DFT results

HSE06 on r2SCAN geometries run on AlAs:S (F-43m, [S] = 1.4×10²¹ cm⁻³, 6.25% of the As sublattice), periodic array of neutral dopants, at the undoped r2SCAN lattice, no spin-orbit coupling (remark: this method missed its lab check) finished: calculated change in the band gap (undoped host with as many electrons in jellium) = -0.069 eV, optical effective mass (undoped host with as many electrons in jellium) = 0.417 m_e, unscreened plasma energy (undoped host with as many electrons in jellium) = 2.13 eV
r²SCAN run on amorphous multicomponent oxide with In, Ga and Zn cations in a mole ratio of 2:1:3, O atom (bonded to 1 In and 2 Zn; 2.90 Å from the defect) at an O vacancy (charge +2; the missing O was bonded to 3 In and 1 Zn; nearest metals Zn at 2.1 Å, In at 2.2 Å, In at 2.4 Å, In at 2.6 Å and In at 3.5 Å) (remark: such values missed their lab check; a learned potential made the glass; includes a lasting rearrangement of the glass) finished: quadrupole coupling C_Q of ¹⁷O = 5.34 MHz, field-gradient asymmetry η = 0.66
rev-vdW-DF2 run on amorphous InGaZnO₄ with a surface OH density of 6.9 nm⁻², band of the antisymmetric deformation of SiH3 bonded to O (the lower in wavenumber of 2 such; one mode per cell) at the reacting site after the step O-H* + SiH3(NiPr2) → O-SiH3* + HNiPr2, 1.2 nm² cell (remark: not checked against measurements; one small patch, and a learned potential made the glass; the product may have lower forms) finished: infrared intensity (per cell, field normal to the surface) = 1.8 km/mol
r2SCAN molecular dynamics run on Cl-terminated Si₀.₅Ge₀.₅(100)-(2×1) (one Cl per dimer atom), one impact of a neutral 35 eV Ar atom, incident along the normal, aimed at a point 0.1 Å from the middle of the widest gap between the top atoms, on a line that passes 1.85 Å from Ge 1.2 Å below the top and 0.23 Å from Ge 2.5 Å below the top, slab at 0 K, depths below the host's highest atom, negative above it (remark: one trajectory, not a mean) finished: distance from the projectile to its nearest atom (at 234.2 fs) = 4.11 Å
r2SCAN+rVV10 with HSE06 band edges run on monoclinic arsenic selenide, interstitial platinum (Ptᵢ), in the growth that favours it most, with chemical potentials relative to the elements of -1.24 eV for Pt (remark: a lower state may be missing; not checked against measurements) finished: formation energy with Fermi level in mid gap = 1.74 eV
PBEsol on HSE06 geometries run on monoclinic zirconium dioxide (P2₁/c), zirconium-site molybdenum (MoZr), charge +1, spin 1/2, about C1 symmetry, nucleus: Mo with 7 O at 1.88 to 2.31 Å, part of the defect and with the most spin (remark: not checked against measurements) finished: quadrupole coupling eQVzz/h of ⁹⁵Mo = 9.52 MHz
r2SCAN+rVV10 run on pristine AlN(112̄0), reaction GaCl3(g) → GaCl2* + Cl* (dissociative adsorption; GaCl2 goes to the Al atom and Cl to the N atom) at two bonded surface atoms (bare Al and bare N), 1.07 nm² cell (remark: this method missed its lab check on barriers; other bonds change too) finished: reverse barrier = 0.45 eV
r2SCAN on PBEsol geometries run on tungsten (Im3̄m), random substitution of tungsten by sulfur, 12.0 per 100 lattice sites (remark: not fully relaxed) finished: density of states at the Fermi level = 0.49 states/(eV atom)
HSE06 run on monoclinic gallium(III) oxide, hydrogen–calcium defect pair (Hᵢ–Ca_Ga), in its lowest form at each charge (remark: the supercell may bias an open shell's anisotropy; it may have changed its form; not checked against measurements) finished: change in formation energy at -2% biaxial strain in the (001) plane (charge +1, Fermi level at the valence band top) = 501 meV
DD-PBE0 on HSE06 geometries run on alpha-quartz silicon dioxide, interstitial potassium (Kᵢ), charge 0, spin 1/2, about C1 symmetry, nucleus: O with 2 Si at 1.58 to 1.68 Å, 1.68 Å from the atom with the most spin (remark: this charge is never the stable one) finished: isotropic ¹⁷O hyperfine coupling a = -138 MHz, axial ¹⁷O hyperfine coupling b (A∥ = a + 2b) = -14.5 MHz, quadrupole coupling eQVzz/h of ¹⁷O = -4.41 MHz, net spin on the atom (in its Voronoi cell) = 0.105 electrons
RPBE on rescaled r2SCAN geometries run on zirconium mononitride (Fm3̄m), unsupported (110) film with a thickness of 1.78 nm, made, 11 atomic layers, 300 K, current along [001] (remark: not checked against measurements) finished: ballistic conductance per width = 19.5 G₀/nm, ballistic conductance per cross-sectional area = 0.843 ×10¹⁵ S/m², ratio to the bulk's ballistic conductance per area = 0.819, ratio to the bulk's conductivity (at the same constant relaxation time) = 0.664, share of the ballistic conductance in the majority spin channel = 50 %
detailed balance with unit sticking on rev-vdW-DF2 run on cyclo[C(CH2CH3)CH2CH2CH2CH] adsorbed on Rh(100) (remark: this method missed its lab check on binding energies) finished: log10 of the desorption rate constant in s⁻¹ (200 °C) = 0.2, log10 of the desorption rate constant in s⁻¹ (300 °C) = 3.3, log10 of the desorption rate constant in s⁻¹ (400 °C) = 5.5
ωB97M-V/C-PCM//B3LYP-D4 run on the aqueous oxidation of the Si-C bond of Si(OH)F2-CH3 (a cluster model of a low-k organosilicate) by H2O2, 3 further explicit waters, etchant at 1 mol/L, multistep oxidation (remark: this method missed its lab check; probably too high, as this functional overestimates saddles with a long O-O bond) finished: Gibbs energy of the second transition state relative to the separated reactants (C-O forms, Si-C breaks, O-O breaks and H transfer, 25 °C) = 147.0 kJ/mol
r²SCAN run on purple gold (Fm3̄m), vacancy-mediated migration of osmium, on Al's site, paired with a vacancy of Al (remark: not checked against measurements) finished: solute-vacancy binding energy (positive if they attract) = 1.81 eV
r2SCAN on HSE06 geometries run on monoclinic hafnia, tantalum–lanthanum defect pair (TaHf–LaHf), charge -1, spin 1/2, about C1 symmetry, nucleus: Ta with 7 O at 1.98 to 2.25 Å, part of the defect and with the most spin finished: net spin on the atom (in its Voronoi cell) = 0.633 electrons
r2SCAN+rVV10 run on mono-H diamond(100)-(2×1), one H per dimer atom, etch step (*C)2(*CH)CH + I(g) → (*C)2(*CH)C• + HI(g) (I• taking H), 1.01 nm² cell (remark: not checked against measurements; without the halogen atom's spin-orbit coupling) finished: reaction energy (from the separated reactants to the separated products) = 1.15 eV